First-principles data

| Compound | Space group | Case | Theory | Remark | Result |
|---|---|---|---|---|---|
| (100) silicon substrate, originally bare with buckled dimers in a p(2×2) pattern, that has taken up 5.1 × 10¹⁴ HCl/cm² | - | recoil ejection of SiHCl from the surface, COM kick to SiHCl along the outward normal, 2 Si-Si bonds to slab, group's Si at depth 1.93 Å from topmost atom, A_cell = 1.18 nm², T = 0 K | r2SCAN molecular dynamics | not checked against measurements | estimated asymptotic outward kinetic energy of SiHCl for an initial recoil energy of 6.046 eV 0.03 eV; estimated asymptotic outward kinetic energy of SiHCl for an initial recoil energy of 6.379 eV 0.40 eV |
| reaction Ru(dmbd)(CO)3* → Ru(CH3C(CH)C(CH2)CH3)(CO)3* + H* on Ru(0001) precovered with 10.1 H per nm² | - | 1.59 nm² cell, dmbd: 2,3-dimethylbutadiene | optB88-vdW//rev-vdW-DF2 | the same calculation in rev-vdW-DF2 missed its lab check on clean surfaces' barriers; the search may have missed a lower arrangement of the layer; it binds differently on the clean surface | change in apparent activation energy relative to the clean surface, both measured from the gas phase 0.93 eV |
| MoP | P-6m2 | WC-type structure, in tension along [2-1-10], other stresses relaxed | r²SCAN | - | true tensile stress at 1% strain 2.93 GPa; true tensile stress at 2.5% strain 6.98 GPa; true tensile stress at 5% strain 12.8 GPa; true tensile stress at 7.5% strain 17.7 GPa; true tensile stress at 10% strain 21.5 GPa; true tensile stress at 12.5% strain 24.2 GPa |
| thermal ALD of Ir on Ir(111) using IrH(PF3)4 and N2O | - | doses: 10 Pa for 2 s then 100 Pa for 10 s, with 5 s purges | a mean-field microkinetic model on rev-vdW-DF2 (worse than guessing on published processes) | this model missed its lab check; rests on which adsorbates are assumed to crowd each other; the film may be impure; near this end, the outcome rests on a by-product's vapour pressure, which is very unsure; near this end, etching may be this functional's error | ALD process window, max. temperature (50–400 °C scanned) 375 °C |